Crystal; Space group; Case; Method; Remark; Formation energy with Fermi level at valence band top (charge 0) [eV]; Formation energy with Fermi level at valence band top (charge -1) [eV]
Cu2HgSiS4; Pmn21; nitrogen atom occupying a sulfur lattice site, Wyckoff site 2a, (x, y, z) = (0, 0.36, 0.09), atomic chemical potentials minimizing the defect formation energy; r2SCAN with HSE06 band edges; further charges may be stable; 2.80; 3.32